First-principles data

We ran HSEsol on trigonal NaLiS2 (P3m1) and found that its calculated VBM–CBM gap is 2.21 eV.